First-principles data

We ran rev-vdW-DF2//r²SCAN+rVV10 on the reaction Al(CH3COO)* + F* + CH3COOH(g) → Al(CH3COO)2* + HF(g) at a top Al atom (originally bonded to 5 F) on α-AlF3(01-12) at its fivefold-coordinated site (cell area 1.92 nm²) (remark: not checked against measurements; a state may be metastable) and found that its ΔE of ligand uptake is 0.17 eV.
We ran ωB97M-V//r²SCAN+rVV10 on the reaction Zr(tfac)* + F* + Htfac(g) → Zr(tfac)2* + HF(g) (tfac = trifluoroacetylacetonate) at a top Zr atom (originally bonded to 6 F) on β-ZrF4(100) slab (cell area 1.54 nm²) (remark: not checked against measurements; a state may be metastable; crowded by its periodic images) and found that its ΔE of ligand uptake is -0.25 eV.
We ran rev-vdW-DF2//r²SCAN+rVV10 on the reaction HfH2* + F* + H2(g) → HfH3* + HF(g) at a top Hf atom (originally bonded to 6 F; already out on the surface, 6.3 Å from its lattice site) on fluorinated monoclinic HfO2(-111), with 18.3 F per nm² (in a rebuilt form of the surface, 1.31 nm² cell) (remark: not checked against measurements; includes a rearrangement of the surface; the surface has many rebuilt forms, and lower ones may exist; the surface is metastable, as it has a lower form) and found that its ΔE of ligand uptake is 1.62 eV.